formula, space group, case, theory, remark, net spin moment of the cell [μB], largest spin moment on one atom [μB]
Ti4SnTe8, R-3m, "neutral C interstitial, 26-atom cell", r2SCAN meta-GGA, "doubtful: the moment doesn't fit the electron count, so bands are partly filled on this k-mesh", 0.666, 0.474